First-principles data

| Compound | Space group | Case | Method | Remark | Result |
|---|---|---|---|---|---|
| monoclinic Y2Br4ICl | Cm | - | rVV10 | - | enthalpy of formation -2.17 eV/atom |
| rhombohedral SrCu2Cd | R-3m | - | MACE-MPA-0 (machine-learned potential) | without LO-TO splitting | highest optical phonon frequency at Γ 176 cm-1 |
| rhombohedral Zr3N2 | R-3m | at 3 GPa | PBEsol | - | V/N 14.0 Å3/atom |
| rhombohedral Rb2InBiI6 | R-3 | -1.2% biaxial strain in the (11-20) plane | r2SCAN | - | min. optical phonon freq. at Γ (imag. as negative) 18.66 cm-1 |
| orthorhombic ZrTiAu | Imma | on the lattice of ZrTiIr | r2SCAN | - | density of states within about 0.2 eV of the Fermi energy 1.261 states/eV per atom; polarization-averaged intraband plasma energy 3.474 eV; orientationally averaged ρλ figure of merit 11.02 10⁻¹⁶ Ω m² |
| trigonal ordered SnS1.5Te0.5 | P-3m1 | -0.5% biaxial strain in the (0001) plane | rVV10 | - | computed bandgap energy 0.30 eV |
| tetragonal RbNaCa2P2 | P4mm | - | PBEsol | - | enthalpy of formation -0.74 eV/atom |
| LaGa2 | Fd-3m | - | r2SCAN | - | ρ(300 K) 71.2 μΩ cm |
| tetragonal NaAgTe | P4/nmm | - | LDA | - | V/N 23.7 Å3/atom |
| orthorhombic MgHg2Zn2Se5 | Imm2 | - | PBEsol | - | Debye characteristic temperature from elastic data 196.8 K |
| cubic Co6In2CN | Fm-3m | - | LDA | - | density of states within about 0.4 eV of the Fermi energy 1.000 states/eV per atom; highest spin magnetic moment among all atomic sites 0.000 μB; DOS spin polarization near EF -30.75 % |
| rhombohedral PbHfO3 | R-3 | - | PBEsol | doubtful | κl,avg (300 K) 4.343 W/(m K); in-plane (⊥ c) lattice thermal conductivity at room temperature 6.046 W/(m K); Tr(κL)/3 at room temperature with zero isotopic mass variance 4.348 W/(m K) |